Computed values

compound  space group  case  theory  remark  surface energy [J/m2]
scheelite-type strontium chromate (001) surface  -  6.1 Å slab  MS1  doubtful: it includes the strain energy of another functional's geometry  0.4
Pd3S  Cmcm  (100) surface, 14.6 Å film  r²SCAN  -  1.4
Bi₂InSbTe₆ (010) surface  Imm2  12.7 Å slab  HSE  doubtful: it includes the strain energy of another functional's geometry  0.0
BaAu4As2  C2/m  (100) surface, 12.0 Å film  GGA-PBEsol  -  0.6